{"formula": "Ga6AlAs4Sb3", "sg": "Cm", "xc": "B3LYP", "computed largest energy gap near the Fermi level [eV]": 0.376, "computed occupied-unoccupied gap [eV]": 0.376}
{"formula": "ilmenite-type GeO₃Zn", "case": "Ta dopant on a Zn site, 12.5% Ta substitution", "xc": "WC", "computed largest energy gap near the Fermi level [eV]": 1.505, "computed occupied-unoccupied gap [eV]": 0.000}
{"formula": "AsCsMg₄P₂", "sg": "#123", "case": "Si dopant on an As site, sublattice concentration 1/4", "xc": "HSE06 hybrid DFT", "computed largest energy gap near the Fermi level [eV]": 1.493, "computed occupied-unoccupied gap [eV]": 0.000, "M_tot per cell [Bohr magnetons]": 1, "max. atomic spin moment ms [Bohr magnetons]": 0.154}
{"formula": "Br₃Cu₂Rb", "sg": "#63", "case": "neutral vacant Cu site, supercell size: 24 atoms", "xc": "r²SCANh", "computed largest energy gap near the Fermi level [eV]": 2.856, "computed occupied-unoccupied gap [eV]": 0.238, "M_tot per cell [Bohr magnetons]": 1, "max. atomic spin moment ms [Bohr magnetons]": 0.167}